Calculated properties

## amorphous mixed oxide of indium, gallium and zinc in the atomic proportions 2:3:1, O atom (bonded to 2 In and 1 Ga; 2.24 Å from the defect) at an O vacancy holding one H (charge +1; as H on metal; the missing O was bonded to 2 In, 1 Ga and 1 Zn; nearest metals Ga at 1.8 Å, In at 2.1 Å, Zn at 2.5 Å, In at 2.5 Å and In at 3.6 Å)
r2SCAN results
remark: not checked against measurements; a learned potential made the glass; without the cell's charged background, about 0.2 eV higher per unit of positive charge; with the core hole its sign may differ
initial-state O 1s binding-energy shift (relative to its element's mean in the defect-free film): 0.15 eV
initial-state O 1s binding-energy shift (relative to the same atom without the defect): 0.42 eV

## clean ruthenium (0001) surface, RuO4 adsorbed on a full inhibitor layer of pivalic acid (bound by tBuCOOH → C5H9O2* + ½ H2; 3.8 per nm²), less one molecule per cell,, 1.57 nm² cell
transition-state theory on rev-vdW-DF2//r2SCAN+rVV10 results
remark: not checked against measurements; the inhibitors move aside, over an unknown barrier; with estimated vibrations
Arrhenius activation energy of molecular desorption (250 °C): 4.01 eV
log10 of the rate constant of molecular desorption in s⁻¹ (150 °C): -30.0
log10 of the rate constant of molecular desorption in s⁻¹ (250 °C): -20.9
log10 of the rate constant of molecular desorption in s⁻¹ (350 °C): -14.7